DFT results

[PBEsol on r²SCAN geometries] rearranged NH2/NH-functionalized a-Si3N4 surface, one impact of a neutral 35 eV Ar atom, incident along the normal, aimed at a point 0.1 Å from the highest Si atom, on a line that passes 0.60 Å from H 0.7 Å above the top and 0.66 Å from N at the top, slab at 0 K (remark: not checked against measurements; a longer run might end differently; one trajectory, not a mean; a learned potential made the glass): total-energy difference, final state (relaxed slab, departed species at rest) minus initial state (undisturbed slab, free projectile) = 4.05 eV
[DFT-r2SCAN] Hf-doped InAs (F-43m, 5.6×10²⁰ cm⁻³, 3.12% of In sites substituted), without spin-orbit coupling, r2SCAN+rVV10 cell size and shape kept as before doping, periodically spaced neutral dopants (remark: not checked against measurements; dopant states pin the Fermi level, so the carrier count is an estimate): M_rms·V_cell for dopant scattering of electrons (q = 0.90 Å⁻¹, states 1.27 eV from E_c) = 130 eV Å³
[PBEsol on r²SCAN geometries] hexagonal titanium silicon carbide (P6_3/mmc), interstitial Mo (remark: not checked against measurements): Mo defect formation energy (reference: elemental bulk Mo) = 2.27 eV
[HISS] C_O with added F near the a-HfO2/a-In2O3 interface, depth in a-In2O3 = 2.3 Å, relative to interface 1 (remark: one site in one model; includes a wider rearrangement of the stack; a lower state of another sort isn't counted; an unsure charge correction; not checked against measurements): energy of reaction for passivation, atoms referenced to F2 molecules, Fermi energy at midgap of a-In2O3 (negative = exothermic) = -2.11 eV, reaction energy for passivating the defect with HF and liberating 1/2 H2, Fermi level at the middle of the amorphous In2O3 band gap (exothermic negative) = 0.93 eV